Computed values

According to LDA, TiMoTe₄ (space group No. 164) has a N(E) within ~0.4 eV of E_F of 0.414 states/eV per atom.
According to r2SCAN, a (100)-oriented surface of Zr₆PtPd (space group No. 139) (11.7 Å thick) has a WF of 3.79 eV.
According to PBEsol, MgY₂GeO₆ (space group No. 148) has a wavenumber of the lowest-lying optical phonon at the Brillouin zone centre (negative if imaginary) of 82.77 cm-1.
According to r2SCAN, BiSbGeO₅ (space group No. 8) has a m_e* of 0.53 mₑ.
At the r2SCAN+rVV10 level, the (001) surface of Ta2RuSi2 (space group C2/m) (7.9 Å film) shows a N(E) within ~0.2 eV of E_F of 0.816 states/eV per atom.
According to r2SCAN, a (010)-oriented surface of Cu₂ZnSiO₄ (space group No. 12) (5.6 Å thick) has an ionization energy of 5.19 eV.
According to LDA, an isolated sheet of RhSbS₃ (space group No. 11) (2 layers thick) has an ionization energy of 5.03 eV.
At the BLYP level, a neutral vacancy on the N sublattice (site 2 of 4) in Ga₃AlN₂Sb₂ (space group No. 1) (32-atom simulation cell) shows a N(E) within ~0.4 eV of E_F of 0.213 states/eV per atom.
According to r2SCAN, BaZnO₂ (space group No. 152) has a ΔH_f of -2.26 eV per atom.
At the r2SCAN+SOC level, a neutral Cu antisite on the In site (next to 12 Cu and 4 In) in HfCu₈In₃ (space group No. 1) (36-atom simulation cell) shows a N(E) within ~0.4 eV of E_F of 0.235 states/eV per atom.
According to r2SCAN, WTaMoRu5 (space group Cm) has a bulk modulus B_0 of 294 GPa.
At the TASK level, a (11-20)-oriented surface of MgAcReO₆ (space group No. 149) (10.5 Å thick) shows an ionization energy of 6.33 eV.